| formula | space group | system | theory | remark | result |
|---|---|---|---|---|---|
| lithium indium oxide (LiInO₂) | R3̄m | - | HSE06 hybrid DFT | doubtful | hole conductivity effective mass (directional harmonic mean) 1.684 m_0 |
| Li₂SnGeSe₄ | I4̄2m | - | mBEEF | doubtful: it relaxed to a cell whose proportions differ from the given one's by over 8% | hole conductivity effective mass (directional harmonic mean) 0.365 m_0 |
| C6H4S4 | P21/c | at 1.5 GPa | r²SCAN+D3(BJ) | - | hole conductivity effective mass (directional harmonic mean) 1.733 m_0 |
| YSiO | R3̄m | - | MS1 | - | hole conductivity effective mass (directional harmonic mean) 0.806 m_0; median ħω of optical transitions 4.431 eV |
| rubidium lithium molybdate (RbLiMoO₄) | P6₃ | - | r2SCAN meta-GGA | doubtful | hole conductivity effective mass (directional harmonic mean) 5.270 m_0 |
| ordered AlTe₀.₅Se₀.₅ | P6̄m2 | - | rev-vdW-DF2 | - | hole conductivity effective mass (directional harmonic mean) 0.321 m_0 |
| GeO2 | I41/amd | - | optB88-vdW | - | hole conductivity effective mass (directional harmonic mean) 2.943 m_0 |
| CaB2Te4 | I4/m | - | DFT (PBEsol) | doubtful: the gap is so narrow that the bands may be inverted | hole conductivity effective mass (directional harmonic mean) 0.510 m_0 |
| ordered Hg₀.₅Zn₀.₅O | R3̄m | -2.4% biaxial (101̄0) strain at constant perpendicular cell length | HSE06 hybrid DFT | doubtful | hole conductivity effective mass (directional harmonic mean) 1.142 m_0 |
| Y₂C₃N₆ | C2/m | - | r2SCAN meta-GGA | doubtful | hole conductivity effective mass (directional harmonic mean) 1.569 m_0 |
| C5H10N2Te2 | C2/c | at 6 GPa | DFT-LDA | - | hole conductivity effective mass (directional harmonic mean) 0.741 m_0 |
| Rb2PbTe2 | Ibam | - | TPSS | - | hole conductivity effective mass (directional harmonic mean) 1.734 m_0 |
| SbGa₃S₄Te₂ | Cm | - | r2SCAN meta-GGA | - | hole conductivity effective mass (directional harmonic mean) 0.718 m_0 |
| scandium dioxide (ScO₂) | C2/m | - | r²SCAN+D3(BJ) | doubtful | hole conductivity effective mass (directional harmonic mean) 2.507 m_0 |
| cesium hexachlorotantalate (CsTaCl₆) | C2/m | - | mBEEF | doubtful | hole conductivity effective mass (directional harmonic mean) 3.163 m_0 |
| ordered GaSe₀.₇₅S₀.₂₅ | Cm | [010]–[100] shear strain: +2.25% | SCAN | - | hole conductivity effective mass (directional harmonic mean) 0.347 m_0 |
| AuGaS2 | P42/m | - | DFT (PBEsol) | doubtful | hole conductivity effective mass (directional harmonic mean) 0.926 m_0 |
| AgSc₃As₂Te₂ | P4̄m2 | - | optPBE-vdW | - | hole conductivity effective mass (directional harmonic mean) 1.472 m_0 |
| RbVN₂ | Fd3̄m | cell parameters taken from CsVN₂ | DFT-LDA | doubtful | hole conductivity effective mass (directional harmonic mean) 0.252 m_0 |
| InAl3SbAs3 | P3m1 | - | r2SCAN meta-GGA | - | hole conductivity effective mass (directional harmonic mean) 0.248 m_0 |
| In₃Y₄BN₈ | P3m1 | - | DFT (PBEsol) | doubtful: the gap is so narrow that the bands may be inverted | hole conductivity effective mass (directional harmonic mean) 4.201 m_0 |
| CF3I | Cmce | - | DFT-LDA | - | hole conductivity effective mass (directional harmonic mean) 1.808 m_0 |
| Na₂H₄InO₄F | P4/nmm | - | DFT (PBEsol) | doubtful | hole conductivity effective mass (directional harmonic mean) 5.124 m_0 |
| CsGaTe₂ | Ama2 | - | WC | - | hole conductivity effective mass (directional harmonic mean) 0.994 m_0 |